Calculations on YTa2Co9 (R-3m) with DFT-r2SCAN yield a net magnetic moment μ of 1.15 Bohr magnetons per atom. With DFT-r2SCAN, we obtain for Mg2Pd6B (P4/mmm) a per-atom electron population of the occupied Pd(4d) states of 9.4, a centre of gravity of the occupied Pd 4d states with respect to the Fermi energy of -2.87 eV, a per-atom electron population of the occupied B(2p) states of 2.4 and a centre of gravity of the occupied B 2p states with respect to the Fermi energy of -4.98 eV. With DFT-r2SCAN, we obtain for TiFePt14 (P4/mmm) an electronic density of states at the Fermi level N(E_F) of 1.01 per eV per atom. Calculations on NaSrTaS4 (P21/m) with r2SCAN+rVV10 yield a per-atom electron population of the occupied Ta(5d) states of 3.7, a per-atom electron population of the occupied S(3p) states of 4.8 and a barycentre of the filled part of the S 3p band referenced to the valence band edge E_v of -1.84 eV. With DFT-r2SCAN, we obtain for AuGaS2 (Pc) a formation enthalpy of -0.47 eV/atom. Calculations on C32H28N2S4 (P-1) with r2SCAN+rVV10 yield an E(VB) − E(VB−1) of 0.01 eV. Calculations on SrAg2SiSe2S2 (C2) with DFT-r2SCAN yield a ratio of bulk to shear moduli (K/G) of 2.69, a longitudinal speed of sound of 3.75 km/s, a transverse elastic wave velocity v_t of 1.87 km/s, a Debye velocity of 2.10 km/s, a Debye temperature θ_D of 218 K and a theoretical minimum κ_L of 0.51 W/m-K. With DFT-r2SCAN, we obtain for Y2Pd3AgAl4 (P-4m2) an Y-4d N(E_F) per eV per Y atom of 1.09, a Pd-4d N(E_F) per eV per Pd atom of 0.24, an Ag-4d N(E_F) per eV per Ag atom of 0.087 and an Al-3p N(E_F) per eV per Al atom of 0.66. With DFT-r2SCAN, we obtain for the Mössbauer signal from 119Sn nuclei in Er3Cu4Sn4 (Immm) an average isomer shift relative to CaSnO3 or SnO2 of 1.65 mm/s. Calculations on Cu5Te2Se2 (C2/m) with DFT-r2SCAN yield a calculated band gap of 0.00 eV. Calculations on SrLa2InN (P4/mmm) with r2SCAN+rVV10 yield a reflectivity (450 nm) of 44 %, a reflectivity (550 nm) of 48 %, a reflectivity (633 nm) of 50 % and a reflectivity (650 nm) of 49 %. Calculations on Sr4Zn2GaSi5 (P-6m2) with DFT-r2SCAN yield a formation enthalpy of -0.49 eV/atom. With DFT-HSE06, we obtain for C20H16N2O2 (P-1) a calculated min. direct gap of 3.20 eV and a calculated E_g^SOC of 2.99 eV. With DFT-r2SCAN, we obtain for MnNi4 (I4/m) a ratio of absorption cross-section to particle volume for a small sphere suspended in water at wavelengths of 400 to 700 nm of 15 μm²/μm³ and a ratio of absorption cross-section to particle volume for a small sphere suspended in water at wavelengths of 700 to 1350 nm of 3.9 μm²/μm³. Calculations on KFe2Al3Si2O10(OH)2 (P1) with r2SCAN+U shifted to the HSE06 gap yield a principal refractive index at 589 nm (axis nearly normal to the ab plane) of 1.65, a refractive index at 589 nm in a direction 11° from the b axis of 1.66 and a refractive index at 589 nm in a direction 20° from the a axis of 1.67. Calculations on Ba2CmReO6 (Fm-3m) with DFT-r2SCAN yield a ratio of absorption cross-section to particle volume for a small sphere suspended in water at wavelengths of 400 to 700 nm of 4.7 μm²/μm³ and a ratio of absorption cross-section to particle volume for a small sphere suspended in water at wavelengths of 700 to 1350 nm of 0.83 μm²/μm³. With r2SCAN+rVV10, we obtain for RbCl5 (Cm) an in-plane m_e* of 4.3 m_e, an electron density-of-states effective mass of 6.4 m_e, an effective density of states in the conduction band at 300 K of 4.1e+20 cm^-3, an energy separation to the next conduction band of 0.45 eV, a hole effective mass m_h* of 2.6 m_e and a hole mass m_h along the layers of 1.9 m_e. Calculations on MgIn2F4 (I4/mmm) with r2SCAN shifted to the HSE06 gap yield an ordinary index n_o at 589 nm (E ⊥ c) of 2.16 and a n_c(589 nm) of 2.09. Calculations on RbAuSeS2 (C2/c) with r2SCAN+rVV10 yield a calculated min. direct gap of 1.90 eV and a calculated E_g^SOC of 1.71 eV. Calculations on SrFe4P12 (Im-3) with DFT-r2SCAN yield an average QTAIM atomic volume of Sr of 15.0 Å^3, an average QTAIM atomic volume of Fe of 10.2 Å^3 and an average QTAIM atomic volume of P of 15.3 Å^3. With DFT-r2SCAN, we obtain for Ba2GdCmO6 (Fm-3m) a volume of 16.8 Å3/atom. Calculations on SrMgBiF (P4/nmm) with r2SCAN+rVV10 yield an electric field gradient V_zz at Sr of 4.48 ×10²¹ V/m², a (V_xx − V_yy)/V_zz at the Sr site of 0.00, a magnitude of e²qQ/h at the Sr site of 33.0 MHz, a maximum strontium nuclear quadrupole resonance (NQR) frequency of 5.51 MHz, an electric field gradient V_zz at Mg of -0.025 ×10²¹ V/m² and a (V_xx − V_yy)/V_zz at the Mg site of 0.00. With r2SCAN+rVV10, we obtain for SrIn2Se4 (Cccm) a CBM effective mass of 0.38 m_e. With DFT-r2SCAN, we obtain for LuZn3GaO6 (R3m) an electron mass m* in the basal (ab) plane of 0.29 m_e and an electron m* (∥ c) of 0.36 m_e.